According to PBE, the (010) facet of GaAlIn₃N₂Sb₃ (Cm) (slab thickness = 4.0 Å) has a surface energy of 0.17 J/m².
According to LDA, the (110) facet of bcc gold (slab thickness = 4.6 Å) (remark: doubtful: it includes the strain energy of another functional's geometry) has a surface energy of 1.17 J/m². Experimentally, Au (fcc, Fm-3m) has a mean surface energy of 1.4 J/m² (solid surface tension).
According to rigid-ion Morse (force field), the (001) surface of θ-Al2O3 (C2/m) (11.0 Å film) has a surface energy of 2.45 J/m². When Al2O3 (phase not stated) is measured, the mean surface energy is 0.905 J/m² (polycrystal).
At the PBE+D4 level, the (110) facet of CsCl-type rubidium bromide (Pm3̄m) (slab thickness = 8.6 Å) (remark: doubtful: it includes the strain energy of another functional's geometry) shows a surface energy of 0.20 J/m².
At the MACE-MPA-0 (machine-learned potential) level, the (001) facet of ε-iron monosilicide (slab thickness = 11.2 Å) shows a surface energy of 2.09 J/m².
According to PBE, the (101̄0) facet of PtBi₂ (platinum dibismuthide) (P31m) (slab thickness = 17.3 Å) has a surface energy of 0.66 J/m².
According to PBEsol, the (100) surface of rammelsbergite (NiAs2) (Pnnm) (9.3 Å film) has a surface energy of 1.45 J/m².
At the PBEsol level, the (101̄0) facet of Zn₃CdMg₂O₆ (P31m) (slab thickness = 9.9 Å) shows a surface energy of 1.17 J/m².
According to PBEsol, the (112̄0) facet of Cd₂SnSe₂Te (P3̄m1) (slab thickness = 6.3 Å) has a surface energy of 0.56 J/m².
At the LDA level, the (001) facet of RuAs (ruthenium arsenide) (Pnma) (slab thickness = 6.3 Å) (remark: doubtful: it includes the strain energy of another functional's geometry) shows a surface energy of 1.87 J/m².
According to PET-OMat-S (machine-learned potential), the (101̄0) facet of L11 PtCo (slab thickness = 5.5 Å) has a surface energy of 2.13 J/m².
According to PBEsol, the (0001) surface of β-Ge3N4 (P63/m) (6.2 Å film) (remark: doubtful: it includes the strain energy of another functional's geometry) has a surface energy of 2.04 J/m².
According to vdW-DF2, the (110) facet of MnP-type nickel monosilicide (Pnma) (slab thickness = 7.0 Å) (remark: doubtful: it includes the strain energy of another functional's geometry) has a surface energy of 1.68 J/m².
At the PBEsol level, the (001) facet of SnOS (P2₁3) (slab thickness = 8.6 Å) shows a surface energy of 0.65 J/m².
At the PBE level, the (010) surface of BiNbO4 (P2/c) (17.2 Å film) shows a surface energy of 0.38 J/m².
At the PBE level, the (101̄0) facet of 2H-AlAuO₂ (P6₃/mmc) (slab thickness = 12.7 Å) shows a surface energy of 0.84 J/m².
According to r²SCAN, the (100) facet of tetragonal germanium dioxide (slab thickness = 4.4 Å) has a surface energy of 1.14 J/m².
At the optB88-vdW level, the (010) facet of ordered GeS₀.₅Te₀.₅ (Cm) (slab thickness = 8.1 Å) (remark: doubtful: it includes the strain energy of another functional's geometry) shows a surface energy of 0.39 J/m².
At the PW91 level, the (110) facet of ordered Cd₀.₅Zn₀.₅Te (I4̄2d) (slab thickness = 4.5 Å) (remark: doubtful: it includes the strain energy of another functional's geometry) shows a surface energy of 0.17 J/m².
According to r²SCAN, the (100) facet of Ag₃PS₄ (silver thiophosphate) (Pmn2₁) (slab thickness = 3.8 Å) has a surface energy of 0.43 J/m².
At the PBE level, the (11-20) surface of w-BN (P63mc) (5.1 Å film) (remark: doubtful: it includes the strain energy of another functional's geometry) shows a surface energy of 2.13 J/m².
According to PBE, the (010) facet of Ta₂O₅ (tantalum pentoxide) (Cmmm) (slab thickness = 6.5 Å) (remark: doubtful: it includes the strain energy of another functional's geometry) has a surface energy of 0.62 J/m².
According to r²SCAN, the (112̄0) facet of ordered GaP₀.₄As₀.₆ (R3m) (slab thickness = 7.9 Å) has a surface energy of 0.76 J/m².
According to r²SCAN, the (001) facet of TiTa₂C₃ (Immm) (slab thickness = 9.3 Å) has a surface energy of 3.85 J/m².
At the PBEsol level, the (010) facet of PbCrO₄ (lead chromate) (Cmmm) (slab thickness = 10.1 Å) shows a surface energy of 0.58 J/m².
At the PET-OMat-S (machine-learned potential) level, the (010) facet of NiCoSi₂ (Pmc2₁) (slab thickness = 11.5 Å) shows a surface energy of 2.89 J/m².
According to PBE, the (101̄1) facet of Cd₂BaSb₂ (P3̄m1) (slab thickness = 3.7 Å) has a surface energy of 0.32 J/m².
According to PBEsol, the (110) surface of rock-salt CsCl (Fm-3m) (17.5 Å film) (remark: doubtful: it includes the strain energy of another functional's geometry) has a surface energy of 0.20 J/m².
At the MACE-MPA-0 (machine-learned potential) level, the (100) facet of In₅Sb₄Bi (Imm2) (slab thickness = 4.7 Å) shows a surface energy of 0.31 J/m².
At the MACE-MPA-0 (machine-learned potential) level, the (001) facet of ZrLa₂BaO₆ (P2₁/c) (slab thickness = 6.0 Å) shows a surface energy of 0.71 J/m².
At the PET-OMAD-S (machine-learned potential) level, the (112̄0) facet of MoNaO₂ (R3̄m) (slab thickness = 7.1 Å) shows a surface energy of 1.11 J/m².
At the r2SCAN+rVV10 level, the (110) facet of 3C-aluminum nitride (slab thickness = 7.7 Å) (remark: doubtful: it includes the strain energy of another functional's geometry) shows a surface energy of 2.75 J/m².